Computed values

Compound & Space group & System & Method & Remark & Highest optical phonon frequency at Γ [cm^-1] \\
\hline
rhombohedral ordered Hg$_{0.25}$Zn$_{0.75}$Se$_{0.5}$Te$_{0.5}$ & R3m & uniaxial strain ε = -1% along [1$\bar{1}$00] & MACE-MPA-0 (machine-learned potential) & without LO-TO splitting & 203 \\
AuHg2GaS4 & I-42m & - & BLYP & without LO-TO splitting & 285 \\
orthorhombic ordered Sn$_{0.125}$Ge$_{0.25}$Si$_{0.625}$ & Pmm2 & - & r²SCAN & without LO-TO splitting & 469 \\
niobium gallium carbide MAX phase & P6$_3$/mmc & - & HSE12 & without LO-TO splitting & 667 \\